Calculated properties

According to PBEsol on r²SCAN+rVV10 geometries, a ferroelectric Pca2_1 HfO2(111) film sandwiched between Ru(0001) electrodes under short-circuit conditions (6 cation planes thick, hcp Ru strained to fit the film, abrupt single-domain model, polarization counted from cubic fluorite, with 1/2 N added for each outermost cation at its top interface, polarized toward the top interface) (remark: not checked against measurements; includes any change in the interface's reconstruction) has an energy of the N-enriched interface relative to the stoichiometric one (N2 reservoir at 0 K, no corrections) of -1.12 eV per N added.